wurtzite AlN, C at the Al position (C_Al), spin state with total moment 0 μB for defect charge -1 and 1 μB for defect charge -2, metastable form of the defect at charge -1 / DD-r2SCAN + one-dimensional multiphonon theory with HSE06 coupling (remark: it has rearranged away from the named sites; one charge is never the lowest (negative U); one vibration describes it poorly; such values missed their lab check badly, and real capture can be far faster) / electron-capture cross section of the -1 charge state at 300 K, direct multiphonon process 7.6e-24 cm²
monoclinic HfO2, Si–W defect pair (Si_Hf–W_Hf), net magnetization 0 μB (q = +2), 1 μB (q = +1) / DD-r2SCAN + one-dimensional multiphonon theory with HSE06 coupling (remark: from an extrapolated curve; other routes probably dominate; such values missed their lab check badly, and real capture can be far faster) / electron-capture cross section of the +2 charge state at 300 K, direct multiphonon process 1.9e-22 cm²
corundum (Al2O3), Ni interstitial defect (Ni_i), net magnetization 1 μB (q = -1), 0 μB (q = -2) / r2SCAN + one-dimensional multiphonon theory with HSE06 coupling (remark: one charge is never the lowest (negative U); one vibration describes it poorly; such values missed their lab check badly, and real capture can be far faster) / electron-capture cross section of the -1 charge state at 300 K, direct multiphonon process 1.3e-17 cm²
hexagonal GaN, P–Ga defect pair (P_N–Ga_i), net magnetization 1 μB (q = +2), 0 μB (q = +1) / HSE06 + one-dimensional multiphonon theory (remark: one charge is never the lowest (negative U); near or past the s-wave limit, so it only shows fast capture; such values missed their lab check badly, and real capture can be far faster) / electron-capture cross section of the +2 charge state at 300 K, direct multiphonon process 8.4e-14 cm² / electron-capture cross section of the +2 charge state at 150 K, direct multiphonon process 7.9e-14 cm² / electron-capture cross section of the +2 charge state at 450 K, direct multiphonon process 9.8e-14 cm² / nonradiative electron capture coefficient at 300 K, direct multiphonon emission, for a center initially in charge state +2 2.2e-06 cm³/s / activation energy of the electron capture cross-section near 300 K, charge state +2 0.01 eV
4H-SiC, As–H defect pair (As_Si–H_i), quasi-cubic (k) Si site, total magnetic moment 1 μB for q = +1 and 0 μB for q = 0, metastable configuration for q = +1 / HISS + one-dimensional multiphonon theory with HSE06 coupling (remark: one charge is never the lowest (negative U); other routes probably dominate; such values missed their lab check badly, and real capture can be far faster) / electron-capture cross section of the +1 charge state at 300 K, direct multiphonon process 1.3e-23 cm²
monoclinic ZrO2 (space group No. 14), Tc at the Zr position (Tc_Zr), net magnetization 0 μB (q = +3), 1 μB (q = +2) / DD-r2SCAN + one-dimensional multiphonon theory with HSE06 coupling (remark: the host also self-traps holes; other routes probably dominate; the repulsion is overstated; such values missed their lab check badly, and real capture can be far faster) / direct multiphonon hole capture cross-section at 300 K, charge state +2 1.4e-21 cm²
tetragonal SrTiO3 (space group I4/mcm), Ir on Ti's site, net spin 2 μB at charge +1 and 1 μB at charge 0 / r2SCAN + one-dimensional multiphonon theory with HSE06 coupling (remark: the carrier changes its orbital on the way; depends on the cell's size; may include a distortion of the host itself; from an extrapolated curve; other routes probably dominate; such values missed their lab check badly, and real capture can be far faster) / electron-capture cross section of the +1 charge state at 300 K, direct multiphonon process 6.3e-16 cm²
diamond cubic Si, B–Pt defect pair (B_Si–Pt_Si), net magnetization 1 μB (q = 0), 0 μB (q = -1) / r2SCAN + one-dimensional multiphonon theory with HSE06 coupling (remark: from an extrapolated curve; other routes probably dominate; such values missed their lab check badly, and real capture can be far faster) / electron-capture cross section of the 0 charge state at 300 K, direct multiphonon process 1.2e-16 cm² / direct multiphonon hole capture cross-section at 300 K, charge state -1 3.4e-22 cm²